DFT results

compound, case, theory, remark, result
Σ49 (9-14)[11-2] symmetric tilt grain boundary in fcc Cu, -, PBEsol + Landauer transport, the same calculation in r2SCAN missed its lab check, area-specific resistance 0.151 fΩ m²; average probability of electron reflection 14.8 %; area-normalized Landauer conductance 0.9822 ×10¹⁵ S/m²
two CsCl-type RuAl(110) electrodes joined by 12.7 C atoms per nm², "written bottom/top, parallel close-packed rows", r2SCAN + Landauer transport, this method missed its lab check on sharp joins of pure metals; an idealized interface; it has moments that may be an artifact; a lower structure may exist, area-specific resistance 2.74 fΩ m²; average probability of electron reflection 78.8 %; area-normalized Landauer conductance 0.2880 ×10¹⁵ S/m²
the antiphase boundary on (0 0 1) with displacement vector 1/2[1 -1 0] in L12 Al3Sc, -, LAK + Landauer transport, the same calculation in r2SCAN missed its lab check on pure metals' clean boundaries, area-specific resistance 1.71 fΩ m²; average probability of electron reflection 49.8 %; area-normalized Landauer conductance 0.2916 ×10¹⁵ S/m²
the fcc Cu(111) / about 20 Å of melt-quenched TaN / fcc Cu(111) junction, "the lowest in energy of 3 small samples, listed from the bottom up, close-packed rows parallel, the two leads aligned", LAK + Landauer transport, the same calculation in r2SCAN missed its lab check on sharp joins of pure metals; a learned potential made the glass, area-specific resistance 7.48 fΩ m²; average probability of electron reflection 89.3 %; area-normalized Landauer conductance 0.1194 ×10¹⁵ S/m²
asymmetric 40.5° grain boundary (5 -14 3)/(-5 -13 6) (Σ23) in bcc W, -, PBEsol + Landauer transport, the same calculation in r2SCAN missed its lab check, area-specific resistance 1.40 fΩ m²; mean reflection coefficient for electrons arriving from the (5 1̄4 3) grain 57.2 %; mean reflection coefficient for electrons arriving from the (5̄ 1̄3 6) grain 56.4 %; area-normalized Landauer conductance 0.4052 ×10¹⁵ S/m²
asymmetric 61.9° grain boundary (1 -5 5)/(-7 -1 1) (Σ17) in bcc Mo, -, PBEsol + Landauer transport, the same calculation in r2SCAN missed its lab check; a form of nearly equal energy has another resistance; may not be converged, area-specific resistance 0.898 fΩ m²; mean reflection coefficient for electrons arriving from the (1 5̄ 5) grain 51.6 %; mean reflection coefficient for electrons arriving from the (7̄ 1̄ 1) grain 54.0 %; area-normalized Landauer conductance 0.5874 ×10¹⁵ S/m²
N-terminated rock-salt TiN(111) / Al-terminated θ-CuAl2(110) junction, "bottom-to-top order, 19:7 surface-cell match, maximum strain 1.4%, 10° twist between close-packed rows of successive crystals", r2SCAN + Landauer transport, this method missed its lab check on sharp joins of pure metals; an idealized interface; may not be converged; a layer is distorted or partly rebuilt; a lower structure may exist, area-specific resistance 3.78 fΩ m²; average reflection probability for electrons incident from the lower TiN 83.9 %; average reflection probability of electrons arriving from the overlying CuAl₂ 76.7 %; area-normalized Landauer conductance 0.2122 ×10¹⁵ S/m²
fcc Cu(111) / 1 atomic plane of hcp Ru(0001) / fcc Cu(111) junction, "stacking sequence from the bottom, 13:12:13 surface-cell match, coherency strain at most 1.8%, relative azimuthal rotation of close-packed rows between neighbours 16° then 16°, untwinned leads of identical orientation", r2SCAN + Landauer transport, this method missed its lab check on sharp joins of pure metals; an idealized interface; a layer is distorted or partly rebuilt; it has moments that may be an artifact; a lower structure may exist, area-specific resistance 0.436 fΩ m²; average probability of electron reflection 32.7 %; area-normalized Landauer conductance 0.7489 ×10¹⁵ S/m²
the asymmetric 46.4° grain boundary (12 -11 5)/(16 -3 -5) (Σ29) in fcc Rh, -, PBEsol + Landauer transport, the same calculation in r2SCAN missed its lab check, area-specific resistance 0.426 fΩ m²; mean reflection coefficient for electrons arriving from the (12 1̄1 5) grain 48.5 %; mean reflection coefficient for electrons arriving from the (16 3̄ 5̄) grain 50.6 %; area-normalized Landauer conductance 1.163 ×10¹⁵ S/m²
the Pd3Si-terminated Fe2P-type Pd2Si(0001) / 4 atomic planes of hcp Ru(0001) / Pd3Si-terminated Fe2P-type Pd2Si(0001) junction, "listed from the bottom up, matched at 3:19:3 surface cells, strained by up to 3.3%, each crystal's close-packed rows turned from the last one's by 3° then 3°, the two leads aligned", LAK + Landauer transport, the same calculation in r2SCAN missed its lab check on sharp joins of pure metals; an idealized interface; may not be converged; a lower structure may exist, area-specific resistance 3.69 fΩ m²; average probability of electron reflection 64.7 %; area-normalized Landauer conductance 0.1750 ×10¹⁵ S/m²
Σ11 (332)[1-10] symmetric tilt grain boundary in rock-salt TaC, -, PBEsol + Landauer transport, the same calculation in r2SCAN missed its lab check on pure metals' clean boundaries; a lower structure may exist, area-specific resistance 1.87 fΩ m²; average probability of electron reflection 67.9 %; area-normalized Landauer conductance 0.3629 ×10¹⁵ S/m²
Σ3 asymmetric tilt grain boundary in face-centred cubic iridium that joins an (775̄) plane to an (1̄ 1̄ 11) plane about the [11̄0] tilt axis, -, LAK + Landauer transport, the same calculation in r2SCAN missed its lab check, area-specific resistance 0.505 fΩ m²; mean reflection coefficient for electrons arriving from the (775̄) grain 47.9 %; mean reflection coefficient for electrons arriving from the (1̄ 1̄ 11) grain 50.8 %; area-normalized Landauer conductance 0.9782 ×10¹⁵ S/m²
the Σ83 (735)[11-2] symmetric tilt grain boundary in rock-salt TiC, -, r2SCAN + Landauer transport, this method missed its lab check on pure metals' clean boundaries, area-specific resistance 17.0 fΩ m²; average probability of electron reflection 84.8 %; area-normalized Landauer conductance 0.04989 ×10¹⁵ S/m²
the (338)[1-10] symmetric tilt grain boundary in C11b WSi2, -, r2SCAN + Landauer transport, "this method missed its lab check on pure metals' clean boundaries; a lower structure may exist; sensitive to the cell, as the crystal has few channels; may not be converged", area-specific resistance 20.4 fΩ m²; average probability of electron reflection 75.6 %; area-normalized Landauer conductance 0.03706 ×10¹⁵ S/m²
Σ3 (552)/(112) asymmetric tilt boundary about [11̄0] in CsCl-type IrAl, -, PBEsol + SOC + Landauer transport, the same calculation in r2SCAN missed its lab check on pure metals' clean boundaries; may not be converged, area-specific resistance 7.03 fΩ m²; average probability of electron reflection 68.3 %; area-normalized Landauer conductance 0.09728 ×10¹⁵ S/m²
Si substituting for Co at the asymmetric 61.9° grain boundary (1 -5 5)/(-7 -1 1) (Σ17) in fluorite CoSi2, "7.93 antisite defects per nm², lowest-energy structure found", PBEsol + Landauer transport, the same calculation in r2SCAN missed its lab check on pure metals' clean boundaries; a lower structure may exist; may depend on the cell's size; may not be converged, area-specific resistance 2.66 fΩ m²; mean reflection coefficient for electrons arriving from the (1 5̄ 5) grain 68.2 %; mean reflection coefficient for electrons arriving from the (7̄ 1̄ 1) grain 68.0 %; area-normalized Landauer conductance 0.2563 ×10¹⁵ S/m²
C54 TiSi2(001) / 4 atomic planes of hcp Ti(0001) / bcc Mo(110) junction, "in bottom-up order, commensurate supercell of 7:19:21 surface cells, at most 2.9% strain, close-packed directions of adjacent crystals misoriented by 11° then 0°, a shortest and c longest", LDA + Landauer transport, the same calculation in r2SCAN missed its lab check on sharp joins of pure metals; an idealized interface; its magnetic state is unsure; a lower structure may exist, area-specific resistance 3.90 fΩ m²; average reflection probability for electrons incident from the lower TiSi₂ 63.4 %; average reflection probability R for electrons incident from the upper Mo side 84.6 %; area-normalized Landauer conductance 0.1898 ×10¹⁵ S/m²
the hcp Ru(0001) / fluorite PtAl2(110) junction, "listed from the bottom up, matched at 15:4 surface cells, strained by up to 1.5%, close-packed rows parallel", LAK + Landauer transport, the same calculation in r2SCAN missed its lab check on sharp joins of pure metals; an idealized interface; a lower structure may exist, "area-specific resistance 1.56 fΩ m²; average electron reflection coefficient, incident from the bottom Ru 75.2 %; average reflection probability of electrons arriving from the overlying PtAl₂ 54.6 %; area-normalized Landauer conductance 0.4157 ×10¹⁵ S/m²"
B20 CoSi(001) / about 10 Å of melt-quenched TiN / B20 CoSi(001) junction, "lowest-E of 3 small models, layers in order from the bottom up, parallel close-packed rows", LDA + Landauer transport, "the same calculation in r2SCAN missed its lab check on sharp joins of pure metals; a learned potential made the glass; the film is partly ordered; sensitive to the cell, as the crystal has few channels; its magnetic state is unsure", area-specific resistance 54.8 fΩ m²; average probability of electron reflection 81.0 %; area-normalized Landauer conductance 0.01479 ×10¹⁵ S/m²
Si-terminated fluorite CoSi2(111) / C11b WSi2(110) junction, "ordered bottom → top, 4:3 lateral supercell, strained ≤2.3%, close-packed directions in parallel", r2SCAN + Landauer transport, "this method missed its lab check on sharp joins of pure metals; an idealized interface; sensitive to the cell, as the crystal has few channels", area-specific resistance 12.9 fΩ m²; average reflection probability for electrons incident from the lower CoSi₂ 92.8 %; average reflection probability of electrons arriving from the overlying WSi₂ 57.2 %; area-normalized Landauer conductance 0.05830 ×10¹⁵ S/m²
(112̄4) symmetric tilt grain boundary about the [11̄00] axis in hcp Ti, -, PBEsol + Landauer transport, the same calculation in r2SCAN missed its lab check; the boundary changed form in its last relaxation, area-specific resistance 6.88 fΩ m²; average probability of electron reflection 82.4 %; area-normalized Landauer conductance 0.1197 ×10¹⁵ S/m²
bcc Mo(110) / about 10 Å of melt-quenched TaN / fcc Cu(111) junction, "the lowest in energy of 3 small samples, listed from the bottom up, matched at 11:14 surface cells, strained by up to 1.7%, each crystal's close-packed rows turned from the last one's by 4°", r2SCAN + Landauer transport, this method missed its lab check on sharp joins of pure metals; a learned potential made the glass, "area-specific resistance 4.41 fΩ m²; average electron reflection coefficient, incident from the bottom Mo 83.6 %; average reflection probability R for electrons incident from the upper Cu side 83.1 %; area-normalized Landauer conductance 0.1888 ×10¹⁵ S/m²"
(437̄4) twin boundary of HCP Ru, -, LAK + Landauer transport, the same calculation in r2SCAN missed its lab check; a lower structure may exist, area-specific resistance 0.562 fΩ m²; average probability of electron reflection 47.2 %; area-normalized Landauer conductance 0.8385 ×10¹⁵ S/m²
bcc Mo(110) / Pnma Ru2Si(010) junction, "bottom-to-top order, 11:2 surface-cell match, maximum strain 0.4%, 6° twist between close-packed rows of successive crystals", LAK + Landauer transport, the same calculation in r2SCAN missed its lab check on sharp joins of pure metals; an idealized interface; may not be converged, "area-specific resistance 1.50 fΩ m²; average electron reflection coefficient, incident from the bottom Mo 65.3 %; average reflection probability of electrons arriving from the overlying Ru₂Si 49.7 %; area-normalized Landauer conductance 0.3826 ×10¹⁵ S/m²"